Computed values

We ran r2SCAN on an O atom (bonded to 1 In, 1 Ga and 1 Zn; 3.52 Å from the defect) at an O vacancy (charge 0; the missing O was bonded to 2 In and 1 Zn; nearest metals Zn at 1.7 Å, In at 1.8 Å, In at 2.3 Å, Ga at 3.2 Å and Ga at 3.2 Å) in InGaZnO4 quenched into the amorphous state at 270 K ps⁻¹ (remark: not checked against measurements; a learned potential made the glass; with the core hole its sign may differ) and found that its initial-state O 1s binding-energy shift (relative to its element's mean in the defect-free film) is -0.39 eV and its initial-state O 1s binding-energy shift (relative to the same atom without the defect) is -0.02 eV.
When an isolated neutral Fe–Fe atom pair (lowest electronic state found, relative to the separated-atom limit) is calculated with scalar-relativistic MP2 (remark: not checked against measurements; less sure, as one determinant describes the pair poorly), the interaction energy (1.8 Å apart) is -0.577 eV and the interaction energy (2 Å apart) is 0.801 eV.
We ran PBEsol on the band of the C-H stretch of CH2 bonded to C and N (the higher in wavenumber of 2 such; one mode per cell) at the reacting site before the step O-H* + O-Hf(NEtMe)3* → (O)2Hf(NEtMe)2* + HNEtMe (earlier: Hf(NEtMe)4 binds at O-H and loses NEtMe as HNEtMe) on a-SiO2 terminated by OH at an areal density of 4.1 nm⁻² (slab model with a cell area of 1.5 nm²) (remark: one small patch, and a learned potential made the glass) and found that its mean length of the stretching bonds is 1.112 Å.
When gaseous ZnEt2(NHMe2) (name: (dimethylamine)diethylzinc) is calculated with ωB97M-V//ωB97X-D3(BJ) (remark: the ion is at best metastable), the Zn 4s share of the extra electron's orbital in the fragmented anion is 28 %, the C 2p share of the extra electron's orbital in the fragmented anion is 13 %, the C 2s share of the extra electron's orbital in the fragmented anion is 7 %, the share of the extra electron's orbital in the fragmented anion that lies outside the free atoms' occupied shells is 48 % and the root-mean-square radius of the extra electron's orbital in the fragmented anion is 2.9 Å.
We ran RPBE//r2SCAN+rVV10 on the ligand transfer F* + AlCl(CH3)2 → Cl* + AlF(CH3)2, which hands Cl to a top Ga atom (originally bonded to 3 F and 2 O; already with 2 Cl in place of as many F) on surface-fluorinated β-Ga2O3(010), 11.6 F nm⁻² (in-plane supercell area: 1.37 nm2) (remark: r2SCAN+rVV10 missed its lab check on barriers; a higher saddle may lie on the way; other bonds change too; the surface is metastable, as it has a lower form) and found that its reverse barrier (from the adsorbed products) is 0.48 eV.
We ran HSE06 on H at an interstitial site in amorphous In-Ga-Zn oxide (In:Ga:Zn = 5:1:6 at. ratio) (remark: a learned potential made the glass; the activation energy is too high, to judge by measurements) and found that its standard deviation over samples of the long-range migration barrier from the deepest site (charge +1) is 0.08 eV.
We ran ωB97M-V/C-PCM//B3LYP-D4 with no outer waters on the aqueous equilibrium [Ce(H2O)8]³⁺ + C10H12N2O8⁴⁻ ⇌ [Ce(C10H12N2O8)(H2O)2]⁻ + 6 H2O (ligand, in any protonation state: ethylenediaminetetraacetate) (remark: the same calculation in ωB97M-V/SMD missed its lab check) and found that its log10 of the binding constant at 25 °C is 65.1.
When arsenic substituting for magnesium (As_Mg) in rutile MgF2 [#136] is calculated with DD-RSH-CAM, the emission width at 300 K (hole capture at charge 0) is 1.00 eV.
When a free-standing (-111) slab of monoclinic (P21/c) Hf0.5Zr0.5O2 with 6 cation layers (Hf and Zr in alternate planes, bare, doped with 1 Sr for Hf and 1 O vacancy per 44 Å² cell, dopants in the second cation layer) is calculated with one-shot HSE06 on r2SCAN+rVV10 orbitals and geometries (remark: the same calculation in r2SCAN+rVV10 missed its lab check; includes a move of the O vacancy to the surface), the segregation energy from the film's middle (negative if favorable) is -0.688 eV per Sr.
We ran RPBE ΔSCF on r2SCAN+rVV10 geometries on a surface Mo atom (bonded to 2 O and 10 Mo, and to F of the adsorbate; 1.1 Å below the adsorbate-free surface's top heavy atom) beside the adsorbed product of the step WF6 → WF5* + F* on Mo(110), with half a layer of O in threefold hollows (2×1) (coverage 0.89 per nm²) (remark: its lab check passed, but had no case like this; the product may have lower forms) and found that its core-level Mo 3d5/2 binding energy (from the Fermi level, calibrated to one measured line) is 228.33 eV and its core-level Mo 3d5/2 binding-energy shift (relative to the substrate's own line) is 0.43 eV.
When the reaction [C2H5O]* + MoOCl4 → Cl* + [C2H5O]MoOCl3 at a full inhibitor layer of ethanol (bound by EtOH + OH* → C2H5O* + H2O; 5.4 per nm²), less one molecule per cell, on a-Al2O3 with an OH site density of 7.2 sites/nm² (1.11 nm² periodic slab model) is calculated with r2SCAN+rVV10 (remark: not checked against measurements; an unconfirmed saddle; one patch of a glass that a learned potential made; the slab has a lower form), the transition-state energy (relative to the separated reactants) is -0.40 eV and the activation barrier (from the adsorbed state) is 0.48 eV.
When substitutional nickel (Ni_C) in cubic C [#227] (defect density 1e20 cm-3, -1 charge state, 3 unpaired spins, electron-phonon scattering not included) is calculated with PBEsol (partly with r2SCAN force constants) + T-matrix and Boltzmann transport (remark: the same calculation in r2SCAN missed its lab check on dopants that give free carriers; leaves out scattering by the defect's spin or reorientation; from a small supercell, whose images affect the defect strongly), the mean phonon-defect scattering rate from the mass change alone (4 THz) is 0.88 ns⁻¹, the mean phonon-defect scattering rate from the mass change alone (6 THz) is 6.8 ns⁻¹, the mean phonon-defect scattering rate from the mass change alone (8 THz) is 48 ns⁻¹, the mean phonon-defect scattering rate from the mass change alone (12 THz) is 310 ns⁻¹, the mean phonon-defect scattering rate from the mass change alone (16 THz) is 81 ns⁻¹ and the mean phonon-defect scattering rate from the mass change alone (24 THz) is 77 ns⁻¹.